| Crystal | System | Functional | Remark | Result |
|---|---|---|---|---|
| a-Al<sub>2</sub>O<sub>3</sub> with a surface OH coverage of 7.2 per nm² | reaction [C4H4N]* + MoO2Cl2 → Cl* + [C4H4N]MoO2Cl at a full inhibitor layer of pyrrole (bound by pyrrole + OH* → C4H4N* + H2O; 2.7 per nm²), less one molecule per cell,, 10 Pa gas pressure, 1.11 nm² cell | transition-state theory on rev-vdW-DF2//r2SCAN+rVV10 | not checked against measurements; from a constrained structure, not a true saddle; one patch of a glass that a learned potential made; the slab has a lower form; with estimated vibrations | log10 of net reaction events per site per second at 250 °C, disregarding competing reactions -2.9; log10 of net reaction events per site per second at 400 °C, disregarding competing reactions -2.3; log10 of net reaction events per site per second at 550 °C, disregarding competing reactions -1.9 |
| clean Mo(110) surface | reaction MoO2Br2 → MoO2Br2* (between the inhibitors) at a full inhibitor layer of bis(dimethylamino)dimethylsilane (bound by SiMe2(NMe2)2 → SiC6H17N2* + ½ H2; 2.0 per nm²), 10 Pa gas pressure, 1.54 nm² cell | transition-state theory on rev-vdW-DF2//r2SCAN+rVV10 | not checked against measurements; from a constrained structure, not a true saddle; the adsorbed precursor is ionized, so this holds only at about one per cell; the inhibitors move aside, over an unknown barrier; the top may be a constrained point on the way into the layer; with estimated vibrations | log10 of net reaction events per site per second at 250 °C, disregarding competing reactions 4.1; log10 of net reaction events per site per second at 400 °C, disregarding competing reactions 4.0; log10 of net reaction events per site per second at 550 °C, disregarding competing reactions 3.6 |
| a-Si<sub>3</sub>N<sub>4</sub> with an areal density of 4.3 per nm² for NH<sub>2</sub> and 4.3 per nm² for NH | reaction Mo(MeCp)(CO)2(NO) → Mo(MeCp)(CO)(NO)* + CO (Mo(MeCp)(CO)2(NO) = dicarbonyl(methylcyclopentadienyl)(nitrosyl)molybdenum) at a full inhibitor layer of acetylacetone (enol) (bound by Hacac + NH2* → C5H7O2* + NH3; 3.4 per nm²), 10 Pa gas pressure, 1.16 nm² cell | transition-state theory on r2SCAN+rVV10 | not checked against measurements; from a constrained structure, not a true saddle; its edge-sharing tetrahedra may be unusually reactive; one patch of a glass that a learned potential made; the final products' energy is unknown; the slab has a lower form; with estimated vibrations | log10 of net reaction events per site per second at 150 °C, disregarding competing reactions -51.6; log10 of net reaction events per site per second at 250 °C, disregarding competing reactions -42.0; log10 of net reaction events per site per second at 350 °C, disregarding competing reactions -35.5 |
| clean Ru(0001) surface | reaction Ru(dmbd)(CO)3 → C9H9O3Ru* + H* (by C-H scission; Ru(dmbd)(CO)3 = tricarbonyl(2,3-dimethylbutadiene)ruthenium) at a full inhibitor layer of (dimethylamino)trimethylsilane (bound by SiMe3(NMe2) → SiC5H14N* + ½ H2; 1.9 per nm²), 10 Pa gas pressure, 1.57 nm² cell | transition-state theory on optB88-vdW//r2SCAN+rVV10 | not checked against measurements; assumes that the H is carried off; the inhibitors move aside, over an unknown barrier; with estimated vibrations | log10 of net reaction events per site per second at 150 °C, disregarding competing reactions -10.5; log10 of net reaction events per site per second at 250 °C, disregarding competing reactions -9.1; log10 of net reaction events per site per second at 350 °C, disregarding competing reactions -8.0 |
| methylated a-SiO<sub>2</sub> representing SiOCH, with surface densities of 2.8 nm⁻² for Si-CH<sub>3</sub> and 1.4 nm⁻² for OH | reaction O-H* + Ru(dmbd)(CO)3 → O-Ru(CO)3(dmbd·H)* (Ru(dmbd)(CO)3 = tricarbonyl(2,3-dimethylbutadiene)ruthenium) at a full inhibitor layer of (dimethylamino)trimethylsilane (bound by SiMe3(NMe2) + H* → SiC3H9* + C2H7N; 0.7 per nm²), 10 Pa gas pressure, 1.45 nm² cell | transition-state theory on optB88-vdW//r2SCAN+rVV10 | not checked against measurements; an unconfirmed saddle; one patch of a glass that a learned potential made; the product can fall back, so it assumes a further step that takes 1 s; the slab may have a lower form; with estimated vibrations | log10 of net reaction events per site per second at 150 °C, disregarding competing reactions -15.3; log10 of net reaction events per site per second at 250 °C, disregarding competing reactions -15.2; log10 of net reaction events per site per second at 350 °C, disregarding competing reactions -15.2 |
| Si(100) (2×1) reconstructed surface with every dimer atom capped by one H | reaction Si(nPr)(OMe)3 → Si(nPr)(OMe)2* + OMe* (opening one of the surface's Si-Si bonds; Si(nPr)(OMe)3 = trimethoxy(propyl)silane), 10 Pa gas pressure, 1.18 nm² cell | transition-state theory on r2SCAN+rVV10 | this method missed its lab check on sticking probabilities; the product can fall back, so it assumes a further step that takes 1 s; with estimated vibrations | log10 of net reaction events per site per second at 150 °C, disregarding competing reactions -20.0; log10 of net reaction events per site per second at 250 °C, disregarding competing reactions -18.8; log10 of net reaction events per site per second at 350 °C, disregarding competing reactions -18.6; log10 of net reaction events per site per second at 450 °C, disregarding competing reactions -18.4 |
| amorphous WO<sub>3</sub> surface bearing 4.1 OH groups per square nanometer, a model of the native oxide on W metal | reaction O-H* + HfCp2Cl2 → O-Hf(C5H5)Cl2* + CpH (HfCp2Cl2 = dichlorobis(cyclopentadienyl)hafnium), 10 Pa gas pressure, 1.46 nm² cell | transition-state theory on HSE06-D3(BJ)//r2SCAN+rVV10 | r2SCAN+rVV10 missed its lab check on sticking probabilities; a lower path may exist; one patch of a glass that a learned potential made; with estimated vibrations | log10 of net reaction events per site per second at 150 °C, disregarding competing reactions -4.7; log10 of net reaction events per site per second at 250 °C, disregarding competing reactions -4.0; log10 of net reaction events per site per second at 350 °C, disregarding competing reactions -3.7; log10 of net reaction events per site per second at 450 °C, disregarding competing reactions -3.5 |
| bare W(110) | reaction MoCl5 → MoCl4* + Cl* at a full inhibitor layer of CF3COOH (bound by CF3COOH → C2OF3* + O* + ½ H2; 3.4 per nm²), less one molecule per cell,, 1.48 nm² cell, gas at 10 Pa | transition-state theory on rev-vdW-DF2//r2SCAN+rVV10 | not checked against measurements; from a constrained structure, not a true saddle; with estimated vibrations | log10 of net reaction events per site per second at 250 °C, disregarding competing reactions 4.1; log10 of net reaction events per site per second at 400 °C, disregarding competing reactions 4.1; log10 of net reaction events per site per second at 550 °C, disregarding competing reactions 2.5 |
| pristine (100) surface of TiN | reaction MoO2Cl2 → MoO2Cl2* (between the inhibitors) at a full inhibitor layer of 1-hexyne (bound by BuCCH → C6H9* + ½ H2; 5.6 per nm²), less one molecule per cell,, 10 Pa gas pressure, 1.78 nm² cell | transition-state theory on optB88-vdW//r2SCAN+rVV10 | not checked against measurements; from a constrained structure, not a true saddle; the top may be a constrained point on the way into the layer; with estimated vibrations | log10 of net reaction events per site per second at 250 °C, disregarding competing reactions 2.0; log10 of net reaction events per site per second at 400 °C, disregarding competing reactions 1.5; log10 of net reaction events per site per second at 550 °C, disregarding competing reactions 1.2 |
| bare Cu(111) | reaction RuCp2 → C10H9Ru* + H* (by C-H scission; RuCp2 = bis(cyclopentadienyl)ruthenium) at a full inhibitor layer of acetylacetone (enol) (bound by Hacac → C5H7O2* + ½ H2; 2.7 per nm²), 1.48 nm² cell, gas at 10 Pa | transition-state theory on r2SCAN+rVV10 | not checked against measurements; assumes that the H is carried off; the inhibitors move aside, over an unknown barrier; with estimated vibrations | log10 of net reaction events per site per second at 150 °C, disregarding competing reactions -9.4; log10 of net reaction events per site per second at 250 °C, disregarding competing reactions -7.6; log10 of net reaction events per site per second at 350 °C, disregarding competing reactions -6.3 |
| pristine (110) surface of NiAl | reaction Mo(CO)6 → Mo(CO)5* + CO*, 10 Pa gas pressure, 0.92 nm² cell | transition-state theory on rev-vdW-DF2//r2SCAN+rVV10 | this method missed its lab check on sticking probabilities; the product can fall back, so it assumes a further step that takes 1 s | log10 of net reaction events per site per second at 150 °C, disregarding competing reactions 2.7; log10 of net reaction events per site per second at 250 °C, disregarding competing reactions 0.0; log10 of net reaction events per site per second at 350 °C, disregarding competing reactions -2.1; log10 of net reaction events per site per second at 450 °C, disregarding competing reactions -3.7 |
| a-TiO<sub>2</sub> with a surface OH coverage of 4.1 per nm² | reaction O-H* + HfCl4 → O-HfCl3* + HCl at a full inhibitor layer of acetylacetone (enol) (bound by Hacac + OH* → C5H7O2* + H2O; 2.0 per nm²), 10 Pa gas pressure, 1.46 nm² cell | transition-state theory on HSE06-D3(BJ)//r2SCAN+rVV10 | not checked against measurements; one patch of a glass that a learned potential made; with estimated vibrations | log10 of net reaction events per site per second at 150 °C, disregarding competing reactions 4.0; log10 of net reaction events per site per second at 250 °C, disregarding competing reactions 4.1; log10 of net reaction events per site per second at 350 °C, disregarding competing reactions 4.1 |
| a-Ta<sub>2</sub>O<sub>5</sub> with a surface OH coverage of 4.7 per nm² | reaction O-H* + MoO2Cl2 → O-MoOCl2(OH)*, 10 Pa gas pressure, 1.27 nm² cell | transition-state theory on HSE06-D3(BJ)//r2SCAN+rVV10 | r2SCAN+rVV10 missed its lab check on sticking probabilities; a lower path may exist; a proton moves first, over the path's highest saddle; includes a surface proton's move; one patch of a glass that a learned potential made; other bonds change too; the product can fall back, so it assumes a further step that takes 1 s; the slab has a lower form | log10 of net reaction events per site per second at 150 °C, disregarding competing reactions 0.9; log10 of net reaction events per site per second at 250 °C, disregarding competing reactions 0.8; log10 of net reaction events per site per second at 350 °C, disregarding competing reactions 0.7; log10 of net reaction events per site per second at 450 °C, disregarding competing reactions -0.8 |
| a-HfO<sub>2</sub> with a surface OH coverage of 6.7 per nm² | reaction OH* + SiMe3(NHSiMe3) → hmds* + H2O (SiMe3(NHSiMe3) = hexamethyldisilazane), 10 Pa gas pressure, 1.19 nm² cell | transition-state theory on rev-vdW-DF2//r2SCAN+rVV10 | this method missed its lab check on sticking probabilities; one patch of a glass that a learned potential made; with estimated vibrations | log10 of net reaction events per site per second at 150 °C, disregarding competing reactions -11.2; log10 of net reaction events per site per second at 250 °C, disregarding competing reactions -9.4; log10 of net reaction events per site per second at 350 °C, disregarding competing reactions -8.1; log10 of net reaction events per site per second at 450 °C, disregarding competing reactions -7.2 |
| wurtzite CoO(0001) with 5.7 bridging OH per nm² (a model of native cobalt oxide) | reaction MoCl5 → MoCl4* + Cl*, 10 Pa gas pressure, 1.40 nm² cell | transition-state theory on optB88-vdW//r2SCAN+rVV10 | r2SCAN+rVV10 missed its lab check on sticking probabilities; a higher saddle may lie on the way; a lower path may exist; includes a rearrangement of the surface; its electronic state is in doubt; other bonds change too; the product can fall back, so it assumes a further step that takes 1 s; this method nearly closes the oxide's gap | log10 of net reaction events per site per second at 150 °C, disregarding competing reactions -2.0; log10 of net reaction events per site per second at 250 °C, disregarding competing reactions -1.6; log10 of net reaction events per site per second at 350 °C, disregarding competing reactions -1.3; log10 of net reaction events per site per second at 450 °C, disregarding competing reactions -1.1 |